Simulation summary

When orthorhombic Mg$_{2}$InSbN$_{4}$ in Pmn2$_{1}$ is calculated with r2SCAN, the G is 64.5 GPa, the Young's modulus is 166 GPa, the Poisson ratio is 0.29, the ρ$_{calc}$ is 5.09 g cm⁻³, the B is 131 GPa and the Ranganathan–Ostoja-Starzewski anisotropy index is 0.06.
We ran r²SCAN+rVV10 on Er5Sb3 in Pnma and found that its average interband contribution to Im(ε) in the 800–2500 nm range is 27.
When orthorhombic SrCuZn$_{3}$ in Cmcm is calculated with r2SCAN, the number of 3d electrons per copper atom in filled states is 9.8, the copper 3d band centre (filled states only, Fermi level at zero) is -3.10 eV, the number of 3d electrons per zinc atom in filled states is 10 and the zinc 3d band centre (filled states only, Fermi level at zero) is -7.44 eV.
We ran r2SCAN on orthorhombic Mg$_{5}$Pd$_{6}$P in Cmmm and found that its elastic stiffness constant C$_{44}$ is 59.4 GPa, its elastic stiffness constant C$_{55}$ is 46.3 GPa and its elastic stiffness constant C$_{66}$ is 8.3 GPa.
When monoclinic C$_{8}$H$_{20}$Cl$_{4}$CuN$_{2}$O$_{4}$ in P2$_{1}$/c is calculated with HSE06, the max abs(m) in Cu atomic spheres is 0.65 μB.
When monoclinic K$_{3}$PaF$_{7}$ in Cm is calculated with r2SCAN, the number of 2p electrons per fluorine atom in filled states is 5.6 and the VBM-referenced center of mass of the occupied F 2p partial DOS is -6.33 eV.
We ran r2SCAN on monoclinic Na$_{2}$SnIr$_{2}$S$_{6}$ in C2/m and found that its conduction-band effective mass along b is 1.8 m_e, its electron effective mass in a direction tilted 4 degrees from the a axis is 2.4 m_e and its electron effective mass in a direction tilted 4 degrees from the perpendicular to the ab plane is 4.0 m_e.
We ran r2SCAN on trigonal CaLaPd$_{2}$Zn$_{2}$ in P-3m1 and found that its ε′(633 nm) is -7.8 and its imaginary part of the dielectric function at 633 nm is 12.
When YSc5Ir6 in Cmmm is calculated with r2SCAN, the CIELAB lightness is 78, the a* is 3, the b* (CIELAB color) is 27 and the colour coordinate C* (CIELAB) is 28.
We ran HSE06 on rhombohedral CsRu(PO$_{4}$)$_{2}$ in R-3 and found that its computed minimum direct band gap is 2.13 eV.
When triclinic V$_{6}$O$_{5}$F$_{19}$ in P1 is calculated with r²SCAN+U+rVV10 shifted to the HSE06 gap, the n(589 nm) at 45° from the b axis is 1.84, the n(589 nm, E ⊥ ab) is 1.90 and the RI at 589 nm (vibration direction 44° from a) is 1.93.
When triclinic C$_{10}$H$_{10}$Cl$_{2}$N$_{2}$Si in P-1 is calculated with r²SCAN + spin-orbit coupling, the VB spin splitting is 0.00 meV, the valence-band linear Rashba/Dresselhaus spin-splitting coefficient is 0.00 eV Å, the SOC-induced conduction-band spin splitting is 0.00 meV and the spin-splitting parameter α of the conduction band is 0.00 eV Å.
When rhombohedral La$_{2}$Zn$_{17}$ in R-3m is calculated with r2SCAN, the ε′(633 nm) is -3.6 and the imaginary part of the dielectric function at 633 nm is 37.
We ran r2SCAN on trigonal Sr$_{2}$MgH$_{6}$ in P-3m1 and found that its G is 39.4 GPa, its Young's modulus is 92.3 GPa, its Poisson ratio is 0.17, its ρ$_{calc}$ is 3.15 g cm⁻³, its B is 46.8 GPa and its Ranganathan–Ostoja-Starzewski anisotropy index is 0.19.
We ran r2SCAN on orthorhombic Cr$_{2}$SiB$_{2}$ in Cmmm and found that its formation energy from the elements is -0.3 eV per atom.
When monoclinic CaIn$_{4}$ in C2/m is calculated with r2SCAN, the number of 5s electrons per indium atom in filled states is 1.2, the indium 5s band centre (filled states only, Fermi level at zero) is -5.84 eV, the number of 5p electrons per indium atom in filled states is 2.2 and the indium 5p band centre (filled states only, Fermi level at zero) is -3.05 eV.
When tetragonal BaMgZn$_{3}$ in P4$_{2}$/mmc is calculated with r2SCAN, the mean Bader charge on barium atoms is 1.16 e, the mean Bader charge on magnesium atoms is 1.27 e and the mean Bader charge on zinc atoms is -0.81 e.
We ran r²SCAN+rVV10 on C4H2N2O2STl2 in P21/c and found that its mean Bader charge on thallium atoms is 0.73 e, its mean Bader charge on carbon atoms is 0.87 e, its mean Bader charge on oxygen atoms is -1.28 e, its mean Bader charge on nitrogen atoms is -1.33 e, its mean Bader charge on hydrogen atoms is 0.28 e and its mean Bader charge on sulfur atoms is -0.27 e.
We ran r2SCAN on monoclinic Sc$_{4}$COS$_{2}$ in P2/m and found that its ρ × λ (worst axis) is 21.4 ×10⁻¹⁶ Ω m².
When tetragonal Ti$_{2}$MnAu in P4/mmm is calculated with r2SCAN, the width of the hyperbolic region is 0.00 eV and the average interband contribution to Im(ε) in the 800–2500 nm range is 42.
When TaNb2 in Cmmm is calculated with r2SCAN, the Ta 5d projected DOS at the Fermi level (states/eV per Ta atom) is 1.15 and the Nb 4d projected DOS at the Fermi level (states/eV per Nb atom) is 1.15.
We ran r²SCAN+rVV10 on tetragonal RbSn$_{2}$Cl$_{5}$ in I4/mcm and found that its VB1–VB2 splitting is 0.03 eV.
When Eu3Ni6Si2 in Im-3m is calculated with r2SCAN, the formation energy from the elements is -0.4 eV per atom.
When tetragonal V$_{2}$CrMn$_{5}$B$_{2}$ in P4/mbm is calculated with r2SCAN, the site-projected magnetic moment of V is -1.50 μB, the site-projected magnetic moment of Cr is -1.99 μB and the site-projected magnetic moment of B is -0.14 μB.
We ran r2SCAN on tetragonal CaCoNiSi$_{2}$ in I-4m2 and found that its logarithmic volume derivative of the magnetic moment is 2.12 and its B is 109 GPa.
When ScPd2Al2 in C2/m is calculated with r2SCAN, the G is 55.3 GPa, the Young's modulus is 143 GPa, the Poisson ratio is 0.29, the ρ$_{calc}$ is 6.16 g cm⁻³, the B is 112 GPa and the Ranganathan–Ostoja-Starzewski anisotropy index is 0.37.
When orthorhombic Sc$_{2}$SbO in Pmmn is calculated with r2SCAN, the imaginary dielectric function ε$_{2}$ (interband only) at 0.5 eV is 16, the imaginary dielectric function ε$_{2}$ (interband only) at 0.75 eV is 10, the imaginary dielectric function ε$_{2}$ (interband only) at 1 eV is 10, the imaginary dielectric function ε$_{2}$ (interband only) at 1.25 eV is 10, the imaginary dielectric function ε$_{2}$ (interband only) at 1.5 eV is 11 and the imaginary dielectric function ε$_{2}$ (interband only) at 2 eV is 8.8.
We ran r²SCAN+rVV10 on SrPdPtBi2 in P21/m and found that its elastic stiffness constant C$_{46}$ is -3.5 GPa.
When monoclinic Mn(NH$_{2}$SO$_{3}$)$_{2}$·4H$_{2}$O in P2$_{1}$/c is calculated with r²SCAN+U+rVV10, the spin splitting between the valence band edges is 1.51 eV and the spin splitting between the conduction band edges is 0.19 eV.
We ran r2SCAN on triclinic HgRuF$_{6}$ in P-1 and found that its site-projected magnetic moment of Ru is 1.16 μB.
When orthorhombic Ca$_{2}$Cu in Pnma is calculated with r²SCAN+rVV10, the density of electronic states at ε$_{F}$ is 0.70 per eV per atom.
We ran r2SCAN on kojonenite (Pd$_{7}$SnTe$_{2}$) and found that its number of 5s electrons per tellurium atom in filled states is 1.7, its tellurium 5s band centre (filled states only, Fermi level at zero) is -12.92 eV, its number of 5p electrons per tellurium atom in filled states is 4.1 and its tellurium 5p band centre (filled states only, Fermi level at zero) is -4.89 eV.